Computed values

B2 YRh (Pm-3m) was studied in OFR2, where its calculated band gap equals 0.00 eV.